Simulation summary

Crystal	Space group	Theory	Remark	Mean altermagnetic splitting in HSE06 [eV]
Cr2Mo3N6	Cm	a test of r2SCAN's magnetic order (no splitting calculated)	not an altermagnet, but too close in energy to one to be ranked	0.000
Li2Ba2Mn6P4OSe2	I4/mmm	a study of an altermagnet's splitting in HSE06 (with r2SCAN's k-mesh correction)	from a coarse k-mesh	0.090
CrGe2O6	Fdd2	a test of r2SCAN+U's magnetic order (no splitting calculated)	-	0.000
La2NiIrO6	P21/c	a test of r2SCAN+U's magnetic order (no splitting calculated)	not an altermagnet	0.000
CuMnWO5F	Pna21	a test of r2SCAN+U's magnetic order (no splitting calculated)	not an altermagnet	0.000
LiMo2O4	Imma	a test of r2SCAN+U's magnetic order (no splitting calculated)	not an altermagnet, but too close in energy to one to be ranked	0.000
InMo(BO3)2	C2/c	DFT-HSE06	-	0.017
CuHgO2	P21/c	a test of r2SCAN's magnetic order (no splitting calculated)	-	0.000
Mn2O(PO4)	P21/c	a test of r2SCAN+U's magnetic order (no splitting calculated)	-	0.000
MnO(OH)	Cc	a test of r2SCAN+U's magnetic order (no splitting calculated)	-	0.000
V3O4	I41md	DFT-HSE06	-	0.083
AlReO4	I41md	a test of r2SCAN's magnetic order (no splitting calculated)	not an altermagnet	0.000
CoV2O5	C2/c	a test of r2SCAN+U's magnetic order (no splitting calculated)	not an altermagnet	0.000
CuHg(SeO3)2	P21/c	a test of r2SCAN's magnetic order (no splitting calculated)	-	0.000
BiFe2SbO6	Cm	DFT-HSE06	-	0.077
Mn2VO5	C2/c	DFT-HSE06	-	0.083
manganese metasilicate clinopyroxene	-	a test of r2SCAN+U's magnetic order (no splitting calculated)	not an altermagnet	0.000
FeF4 (iron tetrafluoride)	I41/amd	a test of r2SCAN+U's magnetic order (no splitting calculated)	-	0.000
Li10Ni7Co3O20	C2/m	a test of r2SCAN+U's magnetic order (no splitting calculated)	not an altermagnet	0.000
Mn2GeO4 (manganese orthogermanate)	I-42d	DFT-HSE06	-	0.033
Ca7Cu17O24	Pmm2	a test of r2SCAN+U's magnetic order (no splitting calculated)	not an altermagnet	0.000
infinite-layer SrCuO2	P4/mmm	a test of r2SCAN+U's magnetic order (no splitting calculated)	not an altermagnet	0.000
Fe2O(PO4)	C2/c	DFT-HSE06	-	0.316
TbFeO3 (terbium orthoferrite)	Pnma	DFT-HSE06	-	0.018